crystal & space group & case & method & remark & ¹⁷O isotropic hyperfine coupling constant [MHz] & ¹⁷O anisotropic hfi parameter (A∥ − a)/2 [MHz] & oxygen-17 quadrupole coupling constant (QCC) [MHz] & atomic spin population (Voronoi partitioning) [electrons] \\
\hline
ZrSiO$_{4}$ & #141 & Va$_{\mathrm{O}}$-Y$_{\mathrm{Zr}}$ complex, charge 0, spin 1/2, about Cs symmetry, nucleus: O with 1 Si at 1.61 Å and 2 Zr at 2.23 to 2.25 Å, 1.61 Å from the atom with the most spin & PBEsol on HSE06 geometries & this charge is never the stable one & -48.2 & -13.5 & 3.23 & 0.088 \\